formula  symmetry  functional  result
Tl6IBr5  C2/m  r2SCAN+rVV10  electron density of states mass 0.65 m_e; effective density of conduction states at 300 K 1.3e+19 per cm³; distance to the next conduction band 0.82 eV; hole mass 0.43 m_e; hole density of states mass 0.99 m_e; effective density of valence states at 300 K 2.5e+19 per cm³
Ag3Rh2NpS6  C2/m  r2SCAN meta-GGA  electron density of states mass 1.1 m_e; effective density of conduction states at 300 K 2.9e+19 per cm³; distance to the next conduction band of its spin 0.08 eV; hole mass 1.2 m_e; hole density of states mass 1.1 m_e; effective density of valence states at 300 K 3e+19 per cm³
Fr2PtSe2  Immm  r2SCAN+rVV10  electron density of states mass 2.6 m_e; effective density of conduction states at 300 K 1.1e+20 per cm³; distance to the next conduction band 1.55 eV; hole mass 0.90 m_e; hole density of states mass 0.88 m_e; effective density of valence states at 300 K 2.1e+19 per cm³
TlSrCeCl6  P-31c  r2SCAN+U  electron density of states mass 33 m_e; effective density of conduction states at 300 K 4.8e+21 per cm³; distance to the next conduction band of its spin 0.00 eV; distance to the conduction bottom of the other spin 0.83 eV; hole density of states mass 24 m_e; effective density of valence states at 300 K 3e+21 per cm³
K3IrO4  I4/mmm  r2SCAN meta-GGA  electron density of states mass 1.0 m_e; effective density of conduction states at 300 K 2.7e+19 per cm³; distance to the next conduction band of its spin 4.39 eV; distance to the conduction bottom of the other spin 0.44 eV; hole mass 7.5 m_e; hole density of states mass 7.6 m_e
KTl2WCl8  P2/m  r2SCAN+U+rVV10  electron density of states mass 3.8 m_e; effective density of conduction states at 300 K 1.9e+20 per cm³; distance to the next conduction band of its spin 0.15 eV; hole mass 1.1 m_e; hole density of states mass 1.6 m_e; effective density of valence states at 300 K 5.3e+19 per cm³
TlScTe2  R-3m  r2SCAN+rVV10  electron density of states mass 3.4 m_e; effective density of conduction states at 300 K 1.6e+20 per cm³; distance to the next conduction band 0.43 eV; hole mass 0.19 m_e; hole density of states mass 0.20 m_e; effective density of valence states at 300 K 2.3e+18 per cm³
RbLiCdSe2  I-4m2  r2SCAN+rVV10  electron density of states mass 0.21 m_e; effective density of conduction states at 300 K 2.5e+18 per cm³; distance to the next conduction band 1.63 eV; hole mass 0.91 m_e; hole density of states mass 1.7 m_e; effective density of valence states at 300 K 5.7e+19 per cm³
CsLi2Cl2F  Cmcm  r2SCAN+rVV10  electron density of states mass 0.49 m_e; effective density of conduction states at 300 K 8.5e+18 per cm³; distance to the next conduction band 0.53 eV; hole mass 4.4 m_e; hole density of states mass 15 m_e; effective density of valence states at 300 K 1.4e+21 per cm³
Cs2Hg6S7  P4_2nm  r2SCAN+rVV10  electron density of states mass 0.19 m_e; effective density of conduction states at 300 K 2.1e+18 per cm³; distance to the next conduction band 1.00 eV; hole mass 0.85 m_e; hole density of states mass 1.8 m_e; effective density of valence states at 300 K 6.1e+19 per cm³
SrLa2O4  Fd-3m  r2SCAN meta-GGA  electron density of states mass 0.52 m_e; effective density of conduction states at 300 K 9.3e+18 per cm³; distance to the next conduction band 0.10 eV; hole mass 4.4 m_e; hole density of states mass 9.4 m_e; effective density of valence states at 300 K 7.2e+20 per cm³
C12N2Br2F8  P2_1/c  r2SCAN+rVV10  electron density of states mass 9.6 m_e; effective density of conduction states at 300 K 7.4e+20 per cm³; distance to the next conduction band 0.00 eV; hole density of states mass 27 m_e; effective density of valence states at 300 K 3.6e+21 per cm³; distance to the next valence band 0.00 eV
MnSe2O5  Pbcn  r2SCAN+U  electron density of states mass 1.4 m_e; effective density of conduction states at 300 K 4.3e+19 per cm³; distance to the next conduction band of its spin 0.35 eV; hole mass 2.2 m_e; hole density of states mass 6.5 m_e; effective density of valence states at 300 K 4.2e+20 per cm³
Gd3AlS6  Cmc21  r2SCAN meta-GGA  electron density of states mass 3.6 m_e; effective density of conduction states at 300 K 1.7e+20 per cm³; distance to the next conduction band of its spin 0.11 eV; hole mass 1.6 m_e; hole density of states mass 3.3 m_e; effective density of valence states at 300 K 1.5e+20 per cm³
Cs2SnGeI6  Fm-3m  r2SCAN+rVV10  electron density of states mass 0.67 m_e; effective density of conduction states at 300 K 1.4e+19 per cm³; distance to the next conduction band 0.00 eV; hole mass 0.043 m_e; hole density of states mass 0.037 m_e; effective density of valence states at 300 K 1.8e+17 per cm³
Na3Cd2NpS6  C2/m  r2SCAN meta-GGA  electron density of states mass 6.1 m_e; effective density of conduction states at 300 K 3.8e+20 per cm³; distance to the next conduction band of its spin 0.01 eV; hole mass 3.8 m_e; hole density of states mass 5.1 m_e; effective density of valence states at 300 K 2.9e+20 per cm³
InGa2TiBr6  P-1  r2SCAN+U+rVV10  electron density of states mass 2.2 m_e; effective density of conduction states at 300 K 8e+19 per cm³; distance to the next conduction band of its spin 0.06 eV; hole mass 0.50 m_e; hole density of states mass 1.1 m_e; effective density of valence states at 300 K 3e+19 per cm³
Cs2W(O2)4  P21/c  r2SCAN meta-GGA  electron density of states mass 11 m_e; effective density of conduction states at 300 K 9.6e+20 per cm³; distance to the next conduction band 0.00 eV; hole density of states mass 22 m_e; effective density of valence states at 300 K 2.6e+21 per cm³; distance to the next valence band 0.00 eV
RbCd2GaO4  I-42m  r2SCAN meta-GGA  electron density of states mass 0.22 m_e; effective density of conduction states at 300 K 2.5e+18 per cm³; distance to the next conduction band 4.62 eV; hole mass 1.9 m_e; hole density of states mass 4.8 m_e; effective density of valence states at 300 K 2.6e+20 per cm³
BaBePH  P3m1  r2SCAN meta-GGA  electron density of states mass 2.2 m_e; effective density of conduction states at 300 K 8e+19 per cm³; distance to the next conduction band 2.22 eV; hole mass 1.2 m_e; hole density of states mass 1.9 m_e; effective density of valence states at 300 K 6.6e+19 per cm³
RbCu2ThCl8  P-1  r2SCAN+rVV10  electron density of states mass 9.8 m_e; effective density of conduction states at 300 K 7.7e+20 per cm³; distance to the next conduction band of its spin 2.76 eV; hole mass 13 m_e; hole density of states mass 11 m_e; effective density of valence states at 300 K 8.8e+20 per cm³
Na2SrP4O12  P4/nbm  r2SCAN meta-GGA  electron density of states mass 0.51 m_e; effective density of conduction states at 300 K 9.1e+18 per cm³; distance to the next conduction band 1.45 eV; hole mass 2.6 m_e; hole density of states mass 2.3 m_e; effective density of valence states at 300 K 8.7e+19 per cm³
C38H18O12S2  P-1  r2SCAN+rVV10  electron density of states mass 4.9 m_e; effective density of conduction states at 300 K 2.7e+20 per cm³; distance to the next conduction band 0.09 eV; hole mass 15 m_e; hole density of states mass 11 m_e; effective density of valence states at 300 K 8.7e+20 per cm³
BaP3NO11  P2_1/c  r2SCAN meta-GGA  electron density of states mass 26 m_e; effective density of conduction states at 300 K 3.3e+21 per cm³; distance to the next conduction band 0.00 eV; hole density of states mass 23 m_e; effective density of valence states at 300 K 2.8e+21 per cm³; distance to the next valence band 0.00 eV
LiTl2MnBr5  Cmc2_1  r2SCAN+U+rVV10  electron density of states mass 1.4 m_e; effective density of conduction states at 300 K 4.2e+19 per cm³; distance to the next conduction band of its spin 0.45 eV; hole mass 1.1 m_e; hole density of states mass 1.2 m_e; effective density of valence states at 300 K 3.3e+19 per cm³
SrEu(CN2)Cl2  Cm  r2SCAN meta-GGA  electron density of states mass 0.40 m_e; effective density of conduction states at 300 K 6.3e+18 per cm³; distance to the next conduction band of its spin 0.33 eV; distance to the conduction bottom of the other spin 0.18 eV; hole density of states mass 19 m_e; effective density of valence states at 300 K 2.1e+21 per cm³
RbBiNiBr6  P312  r2SCAN+U+rVV10  electron density of states mass 10 m_e; effective density of conduction states at 300 K 7.9e+20 per cm³; distance to the next conduction band of its spin 0.02 eV; distance to the conduction bottom of the other spin 1.06 eV; hole mass 9.6 m_e; hole density of states mass 12 m_e
BaNi(PO4)2  P-3  r2SCAN+U  electron density of states mass 26 m_e; effective density of conduction states at 300 K 3.3e+21 per cm³; distance to the next conduction band 0.00 eV; hole mass 4.6 m_e; hole density of states mass 17 m_e; effective density of valence states at 300 K 1.7e+21 per cm³
Cs2Ga2TeS3  Cm  r2SCAN+rVV10  electron density of states mass 2.0 m_e; effective density of conduction states at 300 K 7.1e+19 per cm³; distance to the next conduction band 0.64 eV; hole mass 0.98 m_e; hole density of states mass 2.2 m_e; effective density of valence states at 300 K 8.1e+19 per cm³
BaMnS3  C2/c  r2SCAN meta-GGA  electron density of states mass 1.6 m_e; effective density of conduction states at 300 K 4.8e+19 per cm³; distance to the next conduction band of its spin 0.06 eV; hole mass 1.2 m_e; hole density of states mass 1.7 m_e; effective density of valence states at 300 K 5.7e+19 per cm³
Cs2AgFe3F12  P-1  r2SCAN+U  electron density of states mass 7.9 m_e; effective density of conduction states at 300 K 5.5e+20 per cm³; distance to the next conduction band of its spin 0.09 eV; distance to the conduction bottom of the other spin 0.18 eV; hole mass 18 m_e; hole density of states mass 15 m_e
KSnP  P6_3mc  r2SCAN+rVV10  electron density of states mass 1.3 m_e; effective density of conduction states at 300 K 3.9e+19 per cm³; distance to the next conduction band 0.28 eV; hole mass 0.50 m_e; hole density of states mass 1.4 m_e; effective density of valence states at 300 K 4.2e+19 per cm³